rev-vdW-DF2 gives an ordered monolayer of the carboxylic acid C13H10O2 (R-COOH → RCOO* + H*, R = biphenyl-4-yl, H* on a surface anion) on clean monoclinic HfO2(001) (3.79 molecules/nm², 2 per cell) (remark: this kind of calculation missed its lab check; includes a rearrangement of the surface) a monolayer thickness (from the uncoated surface's top atom to the molecules', not counting H) of 9.0 Å.
rev-vdW-DF2 gives an ordered monolayer of the phosphonic acid C6H6F9O3P (R-PO(OH)2 → RPO3H* + ½ H2, R = 1H,1H,2H,2H-perfluorohexyl) on bare Pt(111) (2.5 molecules per nm², 1 per cell) (remark: this kind of calculation missed its lab check) a monolayer thickness (from the uncoated surface's top atom to the molecules', not counting H) of 8.1 Å.